Calculations on bismuth grain-boundary diffusion along the CSL Σ5 (310)[001] symmetric tilt boundary in face-centred cubic copper with RPBE (remark: the same calculation in r2SCAN missed its lab check; may depend on the cell's width) yield an energy penalty for Bi as an interstitial or interstitialcy relative to its most stable state there of 0.28 eV.